- PdO2 (Pnnm), (100) slab, outermost layer O, subsurface Pd: DFT-r2SCAN tensile surface stress averaged over directions 1.2 N/m
- Ag2CaBaAs2 (P-3m1), (10-11) slab, outermost layer a half-occupied layer of Ca, subsurface Ag: r²SCAN+rVV10 tensile surface stress averaged over directions 0.3 N/m
- Al5Co2 (P63/mmc), (0001) slab, outermost layer a half-occupied layer of Al, subsurface 3 Al: DFT-r2SCAN tensile surface stress averaged over directions 1.1 N/m
- Sr2Ir5B4 (Fmmm), (010) surface, ending in half a plane of Sr2Ir over 2 B: DFT-r2SCAN tensile surface stress averaged over directions 0.6 N/m
- Mn2MoB4 (Immm), (011) slab, outermost layer a half-occupied layer of Mo, subsurface Mn: DFT-r2SCAN tensile surface stress averaged over directions 0.8 N/m
- RuBiSbO6 (P-31c), (0001) slab, outermost layer a half-occupied layer of Bi, subsurface 3 O: DFT-r2SCAN tensile surface stress averaged over directions -0.5 N/m
- Ta6Fe7 (R-3m), (01-12) surface, ending in half a plane of Fe over Ta, Fe and Ta2Fe2: DFT-r2SCAN tensile surface stress averaged over directions 2.5 N/m
- Ti2SrBaO6 (P4/mmm), (101) slab, outermost layer a half-occupied layer of SrO, subsurface TiO2: DFT-r2SCAN tensile surface stress averaged over directions -1.1 N/m
- Zn4Ca2Sr (Immm), (001) slab, outermost layer Ca, subsurface Zn: DFT-r2SCAN tensile surface stress averaged over directions 0.5 N/m
- CdGa2SnAs4 (I-42m), (001) surface, ending in half a plane of Ga over 2 As: r²SCAN+rVV10 tensile surface stress averaged over directions 0.0 N/m
- Au2Y (I4/mmm), (001) slab, outermost layer Au, subsurface Y: DFT-r2SCAN tensile surface stress averaged over directions 1.2 N/m
- Na2NbO6As (C2/c), (100) slab, outermost layer a half-occupied layer of Na, subsurface O: DFT-r2SCAN tensile surface stress averaged over directions 0.2 N/m
- Sr2YIrO6 (P21/c), (10-1) surface, ending in O over O and O: DFT-r2SCAN tensile surface stress averaged over directions 1.2 N/m
- Al2Pt3Zr (P63/mmc), (10-10) slab, outermost layer PtAl, subsurface ZrPt: DFT-r2SCAN tensile surface stress averaged over directions 2.4 N/m
- Al2ScY (P4/mmm), (100) slab, outermost layer a half-occupied layer of Al, subsurface YSc: DFT-r2SCAN tensile surface stress averaged over directions 0.9 N/m
- LaMgCu2 (P63/mmc), (10-10) surface, ending in half a plane of Mg over LaCu2: DFT-r2SCAN tensile surface stress averaged over directions 1.6 N/m